Simulation summary

| crystal | space group | method | result |
|---|---|---|---|
| ScZrGe2 | #13 | r²SCAN | interband ε2 (3 eV) 14; interband ε2 (5 eV) 12 |
| C8H24Ge2InP | P-1 | r²SCAN+rVV10 | nearest neighbours (C–H) 1.09 Å; nearest neighbours (Ge–C) 1.95 Å; nearest neighbours (In–C) 2.18 Å; nearest neighbours (Ge–P) 2.31 Å |
| PbYbF7 | #4 | r²SCAN | energy above hull 0.0 meV/atom; cohesive energy 4.21 eV/atom; density 6.30 g/cm³; formation energy with spin-orbit coupling -2.967 eV/atom |
| TlNpO2(CO3) | #194 | HSE | theoretical least direct gap 4.10 eV |
| NiSeO2 | #1 | r²SCAN+U | hole mass (at 5° from a) 1.1 m_e; hole mass (at 9° from b) 3.5 m_e |
| TaNb14Sn | #123 | r²SCAN | volume 18 Å³ per atom |
| C8H8Cl2CoN2S2 | #15 | r²SCAN+rVV10 | elastic constant (C44) 8.4 GPa; elastic constant (C55) 29.1 GPa; elastic constant (C66) 5.2 GPa; elastic constant (C15) 31.4 GPa; elastic constant (C25) 4.1 GPa; elastic constant (C35) 22.0 GPa |
| Ca2BiCrO6 | Cmc21 | r²SCAN+U | mean spins with what they induce (Cr) 1 μB |